Formula & Space group & Theory & Result \\
\hline
Li$_{6}$PdSc$_{2}$O$_{7}$ (lithium palladium scandium oxide) & P$\bar{1}$, No. 2 & r2SCAN+rVV10 & ΔH$_{f}$ -2.48 eV/atom \\
GaGe2SbTe6 & P1 & AMSET without the carriers' screening of phonons (r2SCAN's bands fitted to HSE06's, with spin-orbit coupling) & Seebeck coefficient calculated with AMSET at 600 K and a hole concentration of 10¹⁹ cm⁻³ 378 μV K⁻¹; inverse hole lifetime due to polar phonons in the impurity-free crystal at 600 K 92.8 per ps; relative contribution of polar optical phonons to hole scattering in the pure crystal at 600 K 88 %; hole conductivity σ$_{p}$ from AMSET (10¹⁹ holes/cm³, 600 K) 33 S/cm \\